[r2SCAN ΔSCF on HSE06 geometries] a-Al2O3-coated a-SiO2, Al atom (bonded to 4 O at 1.68 to 1.82 Å; 2.3 Å from the defect's centre; 1.1 Å into the amorphous Al2O3 from the interface) at an O vacancy with added H (charge +3; 0.6 Å into the amorphous Al2O3 from the interface) in a stack (remark: atoms' shifts narrowly missed their lab check; one small model of the interface; includes a wider rearrangement of the stack; atoms move off their sites; the passivant doesn't stay bonded at the defect; the frozen core made Al's shifts 12% off in test molecules): XPS binding-energy shift of Al 2p from the same atom's defect-free value = 2.06 eV
[PBEsol ΔSCF on HSE06 geometries] Al2O3/Si(001), Al atom (bonded to 4 O at 1.69 to 1.82 Å; 3.3 Å from the defect's centre; 2.7 Å into the amorphous Al2O3 from the interface) at a Si dangling bond (backed by two Si and one O) with P in place of the Si (charge 0; 0.5 Å into the Si from the interface) in a stack (remark: atoms' shifts narrowly missed their lab check; one small model of the interface; the frozen core made Al's shifts 12% off in test molecules): Al 2p core-level shift with respect to the mean binding energy in the interior of a-Al2O3 without the defect = -0.93 eV, initial-state component of the Al 2p binding-energy shift, referenced to the average peak position inside the pristine a-Al2O3 = -0.78 eV, final-state contribution to the Al 2p core-level shift relative to the mean line inside defect-free amorphous Al2O3 = -0.15 eV